Simulation summary

1. diamond (C), substitutional Zn, q = +1, S = 3/2, without phonon–carrier scattering, n_def = 1×10²⁰ cm⁻³: HSE06 (partly with r²SCAN force constants) + T-matrix and Boltzmann transport (remark: the same calculation in r2SCAN missed its lab check on dopants that give free carriers; leaves out scattering by the defect's spin or reorientation; from a small supercell, whose images affect the defect strongly) average phonon-defect scattering rate at 4 THz due to the mass difference only 1.0 ns⁻¹, average phonon-defect scattering rate at 6 THz due to the mass difference only 8.4 ns⁻¹, average phonon-defect scattering rate at 8 THz due to the mass difference only 62 ns⁻¹, average phonon-defect scattering rate at 12 THz due to the mass difference only 320 ns⁻¹, average phonon-defect scattering rate at 16 THz due to the mass difference only 83 ns⁻¹, average phonon-defect scattering rate at 24 THz due to the mass difference only 74 ns⁻¹
2. W(110) (clean surface), reaction HfCp2Cl2 → Hf(C5H5)2Cl* + Cl* (HfCp2Cl2 = dichlorobis(cyclopentadienyl)hafnium) at a full inhibitor layer of acetic acid (bound by AcOH → C2H3O2* + ½ H2; 7.4 per nm²), less one molecule per cell,, at a gas pressure of 10 Pa, in a 1.48 nm² simulation cell: transition-state theory on r²SCAN+rVV10 (remark: not checked against measurements; from a constrained structure, not a true saddle; the inhibitors move aside, over an unknown barrier; with estimated vibrations) activation energy for reaction out of the adsorbed state from the Arrhenius equation at 250 °C 1.75 eV, log10(A / s⁻¹) for the reaction from the adsorbed state at 250 °C 12.0, log10[k(250 °C)/s⁻¹] for the adsorbed precursor state reacting -4.9, base-10 logarithm of the per-site forward rate in s⁻¹ at 250 °C, assuming no reverse reaction -15.4
3. gaseous HfH2Cl2, name: dichlorodihydridohafnium: ωB97X-D3(BJ) center-to-ligand Hf-H separation 1.836 Å, center-to-ligand Hf-Cl separation 2.319 Å, Cl–Hf–Cl angle 116 degrees, Cl-Hf-H bond angle 108 degrees, H–Hf–H angle 108 degrees
4. amorphous Ga-Zn oxide (Ga:Zn = 2:1), Ga atom (neighbours O at 1.85, 1.87 and 1.92 Å; H at 1.58 Å; nearest metal Zn at 2.81 Å; 1.58 Å from the defect) at an O vacancy holding one H (charge +1; as H on metal; the missing O was bonded to 2 Ga and 1 Zn; nearest metals Ga at 1.8 Å, Zn at 2.2 Å, Ga at 2.8 Å, Ga at 3.1 Å and Ga at 3.3 Å): r²SCAN ΔSCF (remark: not checked against measurements; a learned potential made the glass; without the cell's charged background, about 0.2 eV higher per unit of positive charge) ΔEB(Ga 2p) with respect to the pristine-film Ga average -0.11 eV
5. single Al adatom at an A-type step on Al(111) with 50% Si in the edge row, at every other site: r²SCAN+rVV10 (remark: this method missed its lab check on metal adatoms; the added element's arrangement is assumed; one such structure, met by chance) E_ads (free-atom reference) after it has entered or rearranged the surface -3.842 eV
6. the gas-phase ion-pair formation e⁻ + SnCl3(dmae) → SnCl2(dmae)⁺ + Cl⁻ + e⁻, dmae: 2-dimethylaminoethoxo: r²SCAN-D4//ωB97X-D3(BJ) (remark: not checked against measurements) thermochemical threshold at 0 K 6.56 eV
7. the gas-phase dissociative ionization e⁻ + HfFCl → HfCl⁺ + F + 2 e⁻: PBE0-D3(BJ)//ωB97X-D3(BJ) (remark: not checked against measurements) thermochemical threshold at 0 K 13.67 eV
8. titanium-doped tetragonal-phase HfO2 (P42/nmc), doping level 12.5% of cation sites, in-plane cell vectors of the polar phase's (111) plane scaled by 0% biaxial strain, own orientation of lowest energy, one special quasi-random Hf28Ti4O64 cell: r²SCAN+rVV10 (remark: not checked against measurements; the tetragonal cell is distorted, and is tetragonal only on average) direction-averaged optical permittivity 4.88
9. Si, defect pair of substitutional Ga and substitutional Zn, lowest formation energy configuration for each q: r²SCAN Ω_rel at q = 0 6.7 Å^3, lower bound over defect orientations of the formation energy change per unit tensile biaxial strain in the (001) plane, defect charge 0 -80 meV/%, biaxial strain coefficient of the defect formation energy ((001) plane, tensile positive), highest value over all orientations, charge state 0 -37 meV/%, strain sensitivity of the defect formation energy under [110] uniaxial tensile stress, signed minimum over orientations (q = 0) -99 meV/%, maximum ∂E_form/∂ε over orientations, uniaxial tension along [110] with lateral relaxation, charge state 0 24 meV/%
10. hydroxylated monoclinic HfO2(-111), with 2.3 terminal OH and 2.3 bridging OH per nm², surface Hf atom (bonded to 6 O, and to O of the adsorbate; 1.8 Å below the adsorbate-free surface's top heavy atom) beside intact adsorbed EtOH, coverage 0.76 per nm²: r²SCAN on r²SCAN+rVV10 geometries atoms-in-molecules (AIM) charge on Hf in the ground state 2.67 e, Q_Bader of Hf (final state, incl. core-hole charge) 2.81 e
11. gas-phase reaction [Zn(OSiMe3)2]2 → 2 Zn(OSiMe3)2: PBE0-D3(BJ) (remark: not checked against measurements) heat of dissociation at 298 K 165.8 kJ mol⁻¹, entropy of reaction at 298 K and 1 bar 233 J/(mol K)
12. 4H-SiC, defect pair of Mg incorporated on the Si sublattice and the H interstitial, 4H polytype, charge 0, spin 1/2, on the quasi-cubic site of Si, about C1 symmetry, nucleus: C with 3 Si at 1.82 to 1.84 Å and 1 Mg at 2.06 Å, 3.5 Å from the atom with the most spin: PBEsol on HSE06 geometries carbon-13 contact hyperfine coupling 7.71 MHz, b(¹³C) (where A∥ = a + 2b) 12.3 MHz, atomic spin population (Voronoi partitioning) 0.122 electrons
13. an intermediate of the gas-phase ligand exchange TaBr5 + AlH3 → TaHBr4 + AlH2Br, singlet, with both the old and the new bonds: ωB97M-V//ωB97X-D3(BJ) (remark: not checked against measurements) H(298 K) − ΣH(free reactants, 298 K) -131.4 kJ mol⁻¹
14. phosphorus at the Σ5 (210)[001] symmetric tilt grain boundary in fcc iridium, Γ = 1/0.83 atoms/nm²: r²SCAN (remark: this method missed its lab check) lowest segregation energy, referenced to a substitutional site in bulk Ir (negative values favour segregation) -2.19 eV
15. Al2O3 on cation-terminated In0.5Ga0.5As(001), O atom (bonded to 4 Al at 1.86 to 2.05 Å; 5.2 Å from the defect's centre; 5.2 Å into the amorphous Al2O3 from the interface) at an O vacancy (charge +2; 5.8 Å into the amorphous Al2O3 from the interface) in a stack: HSE06 ΔSCF (remark: atoms' shifts narrowly missed their lab check; one small model of the interface; the alloy is an ordered stand-in; atoms move off their sites) ΔEB(O 1s) relative to the same atom in the defect-free system 1.81 eV
16. hydroxylated monoclinic ZrO2(-111), with 2.3 terminal OH, 2.3 bridging OH and 2.3 H2O per nm², etch step *Zr + *OH + HCl(g) → *Zr-Cl + H2O(g) (HCl turning OH into H2O), in-plane cell area of 1.33 nm²: rev-vdW-DF2//r²SCAN+rVV10 (remark: not checked against measurements; no saddle was found) overall energy barrier (largest increase from any state to a subsequent one, including desorption) 1.05 eV